compound & symmetry & theory & mean atomic volume [A^3/atom] \\
\hline
Co$_2$Pd & #139 & PET-OMat-S (machine-learned potential) & 12.5 \\